DFT results

| formula | space group | functional | result |
|---|---|---|---|
| CoVO3 | P-1 | r²SCAN+U | hole eff. mass (17° from [1$\bar{1}$1]) 9.6 m_0; hole effective mass at 17° from the b axis 20 m_0 |
| C$_5$H$_6$N$_2$O$_5$ | P$\bar{1}$ | r²SCAN+rVV10 | hole eff. mass (18° from [11$\bar{1}$]) 1.8 m_0; hole eff. mass (8° from [101]) 2.5 m_0; hole eff. mass (10° from [1$\bar{1}$0]) 4.3 m_0 |
| LuCuSeS | P3m1 | DFT-r2SCAN | ab-plane hole mass 0.56 m_0; m*$_h$,∥c 1.1 m_0 |
| Ba6Ca2Ru3TaO18 | Cm | DFT-r2SCAN | b-axis hole effective mass 3.6 m_0 |